1. nickel monosilicide (Pnma, No. 62), F-O pair (F off-centre on a vacant Si site and O off-centre on a vacant Ni site), MnP type structure, 96-site supercell, 2.47 Å apart, on lattice sites 2.26 Å apart, sharing no host neighbours, F beside 2 Ni, O beside 3 Si: r2SCAN shortest O-Si distance 1.79 Å, displacement of O off the lattice site 1.08 Å